Calculated properties

When a surface Ni atom (bonded to 4 Si, and to Cl and Ta of the adsorbate; 0.4 Å above the adsorbate-free surface's top heavy atom) beside reacted TaCl5 (split into Cl3Ta (on Ni and Si) and 2 × Cl (on Si)) on bare NiSi (010) substrate (Pnma axes, b < a, c) (adsorption density 0.89 nm⁻²) is calculated with PBEsol ΔSCF on r2SCAN+rVV10 geometries (remark: its lab check passed, but had no case like this; the thin slab distorts; the surface is metastable, as it has a lower form; other products may be lower), the core-level Ni 2p3/2 binding-energy shift (relative to the substrate's own line) is -0.75 eV.